Computed values

r2SCAN with HSE06's shift run on glassy GeSbTeS (atomic ratio Ge:Sb:Te:S = 10:7:70:13) (remark: a learned potential made the glass) finished: refractive index at 1550 nm = 4.388
a learned potential run on amorphous As24Ga11.5Se64.5 finished: density = 4.371 g/cm³, number density = 34.21 atoms/nm³, mean coordination = 2.532
r2SCAN+rVV10 run on amorphous N50Si50 at 2.854 g/cm³ (remark: a learned potential made the glass) finished: Young's modulus = 228 GPa, mean coordination = 3.50, mean bond length = 1.841 Å, formation energy = -0.861 eV/atom, pressure = -4.6 GPa
r2SCAN with HSE06's shift run on glassy SnAs2Sb4Te3 (remark: a learned potential made the glass) finished: refractive index at 1550 nm = 5.727